DFT results

When an O atom (bonded to 1 In and 3 Ga; to 1 In and 2 Ga without the defect; 3.02 Å from the defect) at interstitial H (charge -1; as a hydroxyl; nearest metals Ga at 2.3 Å, Ga at 2.5 Å, In at 2.7 Å, Ga at 2.9 Å and In at 3.1 Å) in amorphous InGaO_x (In/Ga = 1/2) is calculated with r2SCAN (remark: such values missed their lab check; a learned potential made the glass; metals trap two of the electrons, and in HSE06 such forms are almost never as stable as charge +1), the quadrupole coupling C_Q of ¹⁷O is -3.63 MHz and the field-gradient asymmetry η is 0.15.

We ran harmonic transition-state theory on rev-vdW-DF2 on Mo(111): N2H4* → 2 NH2* (remark: this method missed its lab check on barriers) and found that its log10 of the forward rate constant in s⁻¹ (200 °C) is 11.2, its log10 of the forward rate constant in s⁻¹ (300 °C) is 11.6, its log10 of the forward rate constant in s⁻¹ (400 °C) is 11.9, its log10 of the backward rate constant in s⁻¹ (300 °C, per site at unit coverages) is -14.7 and its log10 of the reaction probability per collision from the gas (300 °C) is 0.0.